DFT results

[r²SCAN+rVV10] Sn adatom on Ru(10-10) (remark: this method missed its lab check on barriers; the slab's magnetism may be an artefact): lowest hopping diffusion barrier = 0.304 eV, E_a for hopping along the second-fastest diffusion direction = 1.180 eV